DFT results

Na2CaGe (Pmmn) was studied in r²SCAN, where its calculated bandgap equals 0.16 eV.